## HoVB4 (Pbam)
PBEsol+DMFT at 600 K with a fixed double counting, paramagnetic results
remark: 4f levels left out; 4f moments left out
band gap of the paramagnetic state from DMFT: 0.0 eV
correlation-induced mass enhancement calculated with DMFT: 1.23
Sommerfeld constant per formula unit calculated within DMFT: 4.3 mJ/(mol K²)
DMFT instantaneous local magnetic moment: 1.775 Bohr magnetons
long-time local moment from DMFT: 0.25 Bohr magnetons

## ReCo₂ (Fd-3m), (100) slab
r2SCAN results
WF: 4.35 eV

## Tl-1212 TlSr₂YCu₂O₇
r2SCAN results
bulk elastic modulus: 131 GPa

## lead fluoride (PbF₂) (Fm-3m)
r2SCAN results
ρ: 7.84 g/cm3
decomposition energy ΔEd (compound minus competing phases): -196 meV atom⁻¹
cohesive energy: 4.08 eV atom⁻¹
experiment: density = 7.76 g/cm³ (fluorite, 298 K, X-ray density); PbF2 (PbCl2 type, Pnma): cohesive energy = 244.2 kcal/mol

## Fe₇Al₃ (C2/m)
r2SCAN results
bulk elastic modulus: 151 GPa

## magnesium phosphide (Mg₃P₂) (P-3m1)
r2SCAN results
ρ: 2.30 g/cm3
decomposition energy ΔEd (compound minus competing phases): 38 meV atom⁻¹
cohesive energy: 3.17 eV atom⁻¹
experiment: Mg3P2 (Ia-3): density = 2.055 g/cm³

## Ti4ZnBi2 (I4/mcm)
r2SCAN+rVV10 results
formation energy: -0.28 eV atom⁻¹

## MnBO₃ (C2/c)
r2SCAN+U results
bulk elastic modulus: 160 GPa

## ZrAsS (P4/nmm)
HSE06+D3 results
ρ: 6.35 g/cm3
decomposition energy ΔEd (compound minus competing phases): 109 meV atom⁻¹

## Fe6Ga (R-3m), (11-23) surface
r2SCAN results
surface energy σ: 2.39 J/m^2

## CuMg₃O₄ (I4/mmm)
r2SCAN results
ρ: 4.50 g/cm3
decomposition energy ΔEd (compound minus competing phases): 44 meV atom⁻¹
cohesive energy: 4.93 eV atom⁻¹

## PZT 75/25 (Pb₄Zr₃TiO₁₂) (Pm)
r2SCAN results
volume per atom: 14.2 Å³/atom

## Ca₂P₂Se₆ (P2₁/c)
r2SCAN results
shear modulus μ: 18 GPa
Young modulus: 45 GPa

## Ag₂GaBSe₄ (P1)
r2SCAN+rVV10 results
volume per atom: 21.4 Å³/atom

## V₂WMo (Fm-3m)
r2SCAN results
computed energy band gap: 0.00 eV

## BaCuTeF (P21/m)
r2SCAN+rVV10 results
ρ: 6.40 g/cm3
cohesive energy: 4.60 eV atom⁻¹